Ge (Fd-3m) with In on 3.12% of the Ge sites (1.4×10²¹ cm⁻³), periodic array of neutral dopants, at the undoped r2SCAN lattice, no spin-orbit coupling, conduction band edge taken at L / HSE06 on r2SCAN geometries (remark: this method missed its lab check) / rise of the absorption edge 0.744 eV / optical effective mass of the holes 0.315 m_e / unscreened plasma energy 2.45 eV
fragmentation of an isolated Cd(OH)₂ molecule into Cd(OH)⁻ and OH upon electron attachment / B2GP-PLYP-D3(BJ)//ωB97X-D3(BJ) (remark: not checked against measurements) / thermochemical threshold energy at 0 K 1.70 eV
cyclo[CH₂CH₂CH₂CH₂CH₂CH₂CHCH]* + * → cyclo[CH₂CH₂CH₂CHCH₂CH₂CHCH]* + H* over Ir(111) / harmonic transition-state theory on RPBE//rev-vdW-DF2 / log10 of the forward rate constant in s⁻¹ (200 °C) -3.1 / log10 of the forward rate constant in s⁻¹ (300 °C) -0.5 / log10 of the forward rate constant in s⁻¹ (400 °C) 1.4 / log10 of the backward rate constant in s⁻¹ (300 °C, per site at unit coverages) 5.8 / log10 of the reaction probability per collision from the gas (300 °C) -16.6
cubic Al₃Sc [Pm3̄m, cubic], suspended (100)-oriented film, 1.02 nm in thickness,, 5 atomic planes, Al termination on each side, ordered N adsorption on the top surface at 6 atoms nm⁻² / r²SCAN / height of N above the film's highest atom 0.31 Å / shortest distance from adsorbed N to Al 2.07 Å / shortest distance from adsorbed N to Sc 2.46 Å
Re(0001) with its terrace covered by 1.0 F per nm², etch step *ReF2 + *F → ReF3(g) (the Re is an adatom, and takes F from the terrace), 1.05 nm² supercell / r2SCAN+rVV10 (remark: not checked against measurements) / activation barrier 0.67 eV / reverse barrier (from the adsorbed products) 0.62 eV
gaseous OsOF3, name: trifluorooxoosmium / ωB97M-V//ωB97X-D3(BJ) / Os 5d share of the orbital emptied by vertical ionization 64 % / Os 6s share of the orbital emptied by vertical ionization 18 % / F 2p share of the orbital emptied by vertical ionization 9 % / O 2p share of the orbital emptied by vertical ionization 8 % / root-mean-square radius of the orbital emptied by vertical ionization 1.3 Å
the aqueous cleavage of the Si-O bond of SiF3-OAs(OH)2 (a cluster model of arsenic-doped oxide) by water, 3 further explicit waters, in pure water, associative path / LC-ωPBE-D3(BJ)/SMD//B3LYP-D4 (remark: this method missed its lab check) / Gibbs energy of the reactant complex relative to the separated reactants (25 °C) 16.5 kJ/mol / Gibbs energy of the first transition state relative to the separated reactants (Si-O forms, 25 °C) 27.9 kJ/mol / Gibbs energy of the first intermediate relative to the separated reactants (adduct, 25 °C) 12.8 kJ/mol / Gibbs energy of the second intermediate relative to the separated reactants (adduct, 25 °C) 3.7 kJ/mol / Gibbs energy of the third intermediate relative to the separated reactants (adduct, 25 °C) 21.1 kJ/mol / Gibbs energy of the fourth transition state relative to the separated reactants (Si-O breaks, 25 °C) 25.3 kJ/mol
a-HfO₂ (6.7 OH/nm²), reaction [C6H6N]* + Ru(tmm)(CO)3 → [C6H6N]Ru(tmm)(CO)2* + CO (Ru(tmm)(CO)3 = tricarbonyl(trimethylenemethane)ruthenium) at a full inhibitor layer of aniline (bound by aniline + OH* → C6H6N* + H2O; 4.2 per nm²), less one molecule per cell,, cell footprint 1.19 nm², gas pressure set to 10 Pa / transition-state theory on optB88-vdW//r2SCAN+rVV10 (remark: not checked against measurements; from a constrained structure, not a true saddle; one patch of a glass that a learned potential made; with estimated vibrations) / log10 of the net rate per site in s⁻¹, ignoring competing reactions (150 °C) -20.8 / log10 of the net rate per site in s⁻¹, ignoring competing reactions (250 °C) -16.9 / log10 of the net rate per site in s⁻¹, ignoring competing reactions (350 °C) -14.3